DFT results

A S_O center in monoclinic HfO2 (on the O site with 3 Hf neighbours at a mean 2.08 Å, net spin 0 μB at charge +6 and 1 μB at charge +5, in a metastable form at charge +6) was studied in HISS (remark: it has rearranged away from the named sites; the same atoms are lower as another defect; one charge is never the lowest (negative U); an unsure charge correction; such values missed their lab check), where its vertical emission energy for recombination of a conduction band electron with the defect in charge state +6 equals 2.07 eV.